With GGA-PBEsol, we obtain for Zr at the Σ7 (0001) twist GB in hcp Ru (one solute atom per 1.33 nm²) (remark: the same calculation in r2SCAN missed its lab check) an impurity segregation energy from substitutional solution in bulk ruthenium, energetically most favourable site (negative if bound) of -0.64 eV.